Simulation summary

In7NP3As3 (No. 160) by GGA-PBEsol => heat of formation -0.07 eV per atom
Sc2GaAl2N5 (No. 166) by LDA (remark: doubtful: it includes the strain energy of another functional's geometry) => heat of formation -1.59 eV per atom
Rb4AuICl2 (No. 10) by r²SCAN => heat of formation -1.63 eV per atom
Na2CuTaS4 (I-42m) by HSE06 => heat of formation -1.01 eV per atom
Zn4Si (No. 229) by AM05 => heat of formation 0.43 eV per atom
La2Au3Ag (No. 25) by vdW-DF-C09 (remark: doubtful: it includes the strain energy of another functional's geometry) => heat of formation -0.61 eV per atom
SrCaTe6 (No. 81) by r2SCAN+SOC => heat of formation -0.85 eV per atom
BaNiSn2 (R-3m) by GGA-PBEsol => heat of formation -0.51 eV per atom